## hexagonal HgIn (space group P6̄m2)
DFT (r2SCAN) results
net spin moment: 0.00 μB per atom

## rhombohedral AgCuGa₂O₄ (space group R3̄m)
hybrid DFT (HSE06) results
calculated minimum direct energy gap: 3.04 eV

## NaAuSe (space group Pnma)
r2SCAN+rVV10 results
enthalpy of formation: -0.67 eV atom⁻¹

## orthorhombic Cs₂TeS₂ (space group Cmc2₁)
r2SCAN+rVV10 results
orientation-averaged dn/dp: 103.07 10⁻³ per GPa
stress-optical constant C_max: 99.38 per TPa
highest AO figure of merit for longitudinal acoustic waves: 365 10⁻¹⁵ s³/kg
highest value of the Brillouin figure n⁷p²/(ρv): 6025.8 10⁻⁹ m² s/kg

## monoclinic NbVO₂Br₄ (space group C2)
r2SCAN+rVV10 results
enthalpy of formation: -1.67 eV atom⁻¹

## rhombohedral thallium indium ditelluride (space group R3̄m)
DFT (r2SCAN) results
net spin moment: 0.00 μB per atom

## orthorhombic Cs₂Lu₂Sn₃O₁₀ (space group Cmcm)
DFT (r2SCAN) results
volume per atom: 19.4 A^3/atom

## hexagonal Ti₂Pd₃Pt₃ (space group P6₃/mmc)
DFT (r2SCAN) results
density: 13.93 g/cm^3
ΔE vs. competing phases: -13 meV atom⁻¹
E_coh: 5.65 eV atom⁻¹
Fermi-level density of states: 0.20 per eV per atom